Within DFT (PBEsol), Ba8SrPt4 (P-1) is found to have a density of states within about 0.4 eV of the Fermi energy of 0.662 states/eV per atom.

PrCo2Si2 (I4/mmm) was studied in DFT (r2SCAN), where its density of states within about 0.4 eV of the Fermi energy equals 1.042 states/eV per atom, its degree of spin polarisation around E_F equals 49.38 % and its largest atomic spin magnetic moment equals 1.891 μB.